{"compound": "hexagonal IrAl3", "space_group": "P6_3/mmc", "system": "rearranged defect that started as Cl on the Ir site", "method": "RPBE + defect scattering theory", "remark": "not checked against measurements; the lattice has imaginary phonons in one or more functionals; may not be converged with the cell's size; a host atom left its site as it relaxed; may depend on the cell's size", "Tr(Δρ_0)/(3c) (c → 0) [μΩ cm per at.%]": 133}
{"compound": "amorphous In-Ga oxide (In:Ga = 1:2)", "system": "O atom (bonded to 1 In and 2 Ga; 3.34 Å from the defect) at an O vacancy (charge 0; the missing O was bonded to 3 Ga; nearest metals Ga at 1.5 Å, Ga at 1.6 Å, Ga at 2.6 Å, In at 3.1 Å and Ga at 3.4 Å)", "method": "r2SCAN meta-GGA", "remark": "not checked against measurements; a learned potential made the glass; with the core hole its sign may differ", "initial-state O 1s core-level binding energy shift relative to the O average in the defect-free film [eV]": 0.27, "initial-state O 1s core-level binding energy shift relative to the same atom in the defect-free structure [eV]": -0.15}
{"compound": "Ru(acac)2(CO)2 adsorbed on Ru(10-15) precovered with 5.9 NH per nm²", "system": "1.69 nm² cell, acac: acetylacetonate", "method": "rev-vdW-DF2", "remark": "this method missed its lab check on clean surfaces; an adsorbed state may be short-lived; the search may have missed a lower arrangement of the layer", "ΔE_ads relative to the clean surface (positive = weaker adsorption) [eV]": 1.38}
{"compound": "(001)-oriented monoclinic HfO2 between (001)-oriented Ti3AlC electrodes", "system": "Al atom (bonded to 1 O at 1.92 Å, 1 C at 2.05 Å and 4 Ti at 2.76 to 3.00 Å; bonded to the added C; in the electrode's outer plane) at interstitial C (0.5 Å outside the electrode's outer plane) in a stack", "method": "PBEsol ΔSCF on r2SCAN geometries", "remark": "atoms' shifts narrowly missed their lab check; one small model of the interface; the stack's own moments are left out", "Al 2p BE (vs. E_F, calibrated to one measured line) [eV]": 73.27}
{"compound": "cubic La2O3", "system": "point defect Pt_La, at the 24d position, 6 × O at ⟨d⟩ = 2.45 Å, all Δμ = 0 relative to the elements", "method": "HSE06 hybrid DFT", "remark": "a hybrid suits this metal reservoir poorly; not checked against measurements", "defect formation energy with E_F halfway between the VBM and CBM [eV]": 8.77, "stable charge state q at midgap E_F [e]": -1, "energy of formation for net charge +3 with the electron chemical potential at the VBM [eV]": 5.70, "energy of formation for net charge +2 with the electron chemical potential at the VBM [eV]": 6.35, "energy of formation for net charge +1 with the electron chemical potential at the VBM [eV]": 7.65, "energy of formation for net charge 0 with the electron chemical potential at the VBM [eV]": 9.35}
{"compound": "alpha-quartz SiO2", "space_group": "P3221", "system": "N on O's site next to Zr on Si's site, charge +2, spin 1/2, about C1 symmetry, nucleus: O with 1 N at 1.32 Å, 1 Si at 1.74 Å and 1 Zr at 2.89 Å, 1.32 Å from the atom with the most spin", "method": "HSE06 hybrid DFT", "atomic p spin population ρ_p (PAW sphere) [electrons]": 0.234}
{"compound": "threefold-coordinated Ga atom with one dangling bond and three As neighbours, near the interface between Al2O3 and In0.5Ga0.5As(110)", "system": "1.2 Å into the In0.5Ga0.5As from interface 1, the upper (110) face of In0.5Ga0.5As against Al2O3, total charge 0, reaction: Ga-H → bare Ga + H on a nearby anion", "method": "HSE06 hybrid DFT", "remark": "one path at one site in one model; not checked against measurements", "E_TS − E_IS [eV]": 2.51, "activation energy for the reverse reaction, E_a,r [eV]": 0.93, "reaction energy [eV]": 1.59}
{"compound": "In-Ga-Zn oxide (amorphous, 2:3:1 metal atomic ratio)", "system": "O atom (bonded to 1 In and 2 Ga; to 3 Ga without the defect; 3.76 Å from the defect) at interstitial H (charge -1; as a hydroxyl; nearest metals Ga at 2.1 Å, Ga at 2.3 Å, In at 2.4 Å, Zn at 2.7 Å and Zn at 3.2 Å)", "method": "r2SCAN meta-GGA", "remark": "such values missed their lab check; a learned potential made the glass; the structure isn't a minimum in HSE06; metals trap two of the electrons, and in HSE06 such forms are almost never as stable as charge +1", "¹⁷O quadrupolar coupling constant C_Q [MHz]": 4.69, "asymmetry parameter η of the electric field gradient tensor": 0.63}
{"compound": "amorphous ternary oxide containing indium and zinc in a mole ratio of 2 to 1", "system": "Zn atom (bonded to 4 O; 3.74 Å from the defect) at an O vacancy holding one H (charge +1; as H on metal; the missing O was bonded to 3 In and 1 Zn; nearest metals In at 2.1 Å, Zn at 2.4 Å, In at 2.6 Å, In at 2.7 Å and In at 3.0 Å)", "method": "r2SCAN meta-GGA", "remark": "such values missed their lab check; a learned potential made the glass; includes a lasting rearrangement of the glass", "⁶⁷Zn quadrupolar coupling constant C_Q [MHz]": 23.9, "asymmetry parameter η of the electric field gradient tensor": 0.59}
{"compound": "an α-In2Se3-type monolayer of Ga2SeTe2 (Se-Ga-Te-Ga-Te from the bottom)", "system": "the polar form is the one with its fourfold metal below, in a form with one fourfold metal, as in the polar form, but sheared, on the polar form's lattice", "method": "r2SCAN+rVV10", "remark": "not checked against measurements; rough, as the gap is nearly or fully closed; the gap closes away from the polar form, so it's sensitive to the k-mesh; the polar form is unstable", "total energy referenced to the polar state [meV per 5-atom cell]": -9.91}
{"compound": "amorphous SiO2 network averaging 1/6 OH group per Si atom (model stoichiometry Si36O75H6)", "system": "reaction Si-OH + HBr → Si-Br + H2O of one molecule with one Si-OH bond, lowest identified by screening such bonds", "method": "rev-vdW-DF2 on r2SCAN+rVV10 geometries", "remark": "barely checked against measurements; the glass is a bond-switching model; probably about 0.2 eV too low, to judge by coupled cluster on molecules", "barrier height ΔE‡ relative to the infinitely separated molecule and glass [eV]": 0.62}
{"compound": "(110)-oriented GaP surface, otherwise free of adsorbates", "system": "reaction SiH3* → SiH2* + H* (decomposition of an adsorbed fragment; the group's H moves to a surface Ga atom that is two bonds from its site, and its Si atom bonds to a surface P atom that is three or more bonds from its site) at two bonded surface atoms (Ga-SiH3 and P-H), simulation cell of area 1.25 nm²", "method": "transition-state theory on HSE06-D3(BJ)//r2SCAN+rVV10", "remark": "r2SCAN+rVV10 missed its lab check on barriers", "log₁₀(k/s⁻¹) for barrier crossing at 400 °C": 5.2, "log₁₀(k/s⁻¹) for barrier crossing at 550 °C": 6.3, "log₁₀(k/s⁻¹) for barrier crossing at 700 °C": 7.1}
{"compound": "cubic Mo3Si", "space_group": "Pm-3n", "system": "vacancy-assisted manganese migration, replacing molybdenum, with a molybdenum-site vacancy as its partner", "method": "optB86b-vdW on r2SCAN geometries", "remark": "not checked against measurements; an upper bound; activation energies built on it missed their lab check", "E_m (3D) [eV]": 2.08, "energy of the highest solute–vacancy exchange transition state above the lowest-energy solute–vacancy pair [eV]": 1.80}
{"compound": "Cu atom replacing Si at the coincident-lattice interface between tetragonal MoSi2(110) and the (0001) face of Ti", "system": "solute coverage 1 atom per 0.71 nm², 4:9 coincidence cell, 0.1° rotation, Ti strained 2.8% and 2.5%", "method": "RPBE", "remark": "the same calculation in r2SCAN missed its lab check; an idealized interface, with no sites tried inside the Ti; a lower structure may exist; a lower, rearranged form isn't counted; the conductor would break within itself first", "Rice-Wang change in cleavage work per impurity atom (negative when embrittling), impurity left on the Ti side of the cleaved interface [eV]": -0.18}
{"compound": "monoclinic ZrO2", "space_group": "P2_1/c", "system": "nearest-neighbor Si_Zr–Sc_Zr pair, charge state -1, C1 symmetry", "method": "RPBE at r2SCAN's lattice", "mean Si–O distance (defect Si to 3 O neighbours) [angstrom]": 1.664}
{"compound": "single Pt adatom at a close-packed step on vicinal Au(100)", "method": "transition-state theory on PBEsol with r2SCAN+rVV10's prefactor", "remark": "the same calculation in r2SCAN+rVV10 missed its lab check on barriers; the adatom is metastable, as it's lower once it enters or rearranges the surface", "k_hop,down per path (T = 25 °C) [s⁻¹]": 2e-14, "k_hop,down per path (T = 100 °C) [s⁻¹]": 3.6e-09, "k_hop,down per path (T = 250 °C) [s⁻¹]": 0.0034, "k_hop,down per path (T = 400 °C) [s⁻¹]": 6.9}